Simulation summary

| formula | space group | method | density of states within about 0.4 eV of the Fermi level [states/eV per atom] |
|---|---|---|---|
| Ti6Nb2Pd3Pt | I4mm | TPSS | 1.226 |
| Co2Si | Fm-3m | r²SCAN | 1.238 |